Calculations on the reaction La-O + HCl → La-Cl + H-O of one molecule with one La-O bond in La2Si2O7 with an amorphous structure (at one 2.16 Å La–O bond chosen for a low-energy product, with the attacked La bonded to 6 O and the leaving O bonded to 3 La at 127° and 138° to the bond, in the product) with r²SCAN+rVV10 (remark: a learned potential made the glass; other bonds change too; the molecule falls apart with no barrier; the attacked bond doesn't fully break) yield a distance from the attacked La to the leaving O of 2.34 Å, a distance from the attacked La to the molecule's Cl of 2.85 Å, a distance from the molecule's Cl to the transferred H of 2.82 Å and a distance from the leaving O to the transferred H of 0.98 Å.